crystal	symmetry	system	method	K_0 [GPa]
ordered Ba₀.₅Sr₀.₅Cd	R3m	-	DFT (r2SCAN)	15
scandium indium titanium selenide (Sc₃In₃TiSe₈)	R-3m	-	BEEF-vdW	33
intermetallic Au₃Ag₄In₂	C2/m	-	DFT (PBEsol)	121
tantalum cobalt germanide (Ta₃Co₄Ge₄)	Immm	-	DFT (PBEsol)	222
intermetallic Sc₂CoGa	P4/mmm	-	DFT (r2SCAN)	91
barium strontium zinc chloride (BaSrZn₂Cl₈)	I-4	-	PET-OMat-S (machine-learned potential)	30
intermetallic LaAu₃Al₂	P6/mmm	-	HSE12s	106
K2CaTiSe4	P-1	P-1 order	PET-OMat-S (machine-learned potential)	34
calcium cobalt nickel silicide (CaCoNiSi₂)	Imma	-	SevenNet-0 (machine-learned potential)	108
cesium copper selenide (CsCuSe)	P6₃/mmc	-	DFT (PBEsol)	39
V3InN	Cmcm	-	MACE-MPA-0 (machine-learned potential)	157
Co2NiCu2Al5	Cm	-	SevenNet-l3i5 (machine-learned potential)	135
intermetallic InNbPt₂	P4/mmm	-	PET-OMAD-S (machine-learned potential)	172
intermetallic U₂Nb	P6/mmm	-	PET-MAD-S 1.6 (machine-learned potential)	132
Y₄H₁₁F	Cm	-	PET-MAD-S 1.6 (machine-learned potential)	78
Ga5N3O3	Pmm2	-	SevenNet-l3i5 (machine-learned potential)	109
Mn4FePtPd4	P4mm	on the lattice of Mn4FePtNi4	MACE-MPA-0 (machine-learned potential)	174
europium magnesium antimonide (EuMgSb)	I4/mmm	-	MACE-MPA-0 (machine-learned potential)	42
Sc₂TiSbO₆	R3	-	MACE-MPA-0 (machine-learned potential)	142
Y₂In₂Ge₂N	I4/mmm	-	PET-OMAD-S (machine-learned potential)	77
Zr2Si	P4/nmm	-	DFT (r2SCAN)	123
CaLaIrZn	Amm2	-	hybrid DFT (HSE06)	58
SiSn	P63mc	-	MACE-MPA-0 (machine-learned potential)	69
Mg4Ta4FeRu3Ni4	P-43m	-	PET-OMat-S (machine-learned potential)	168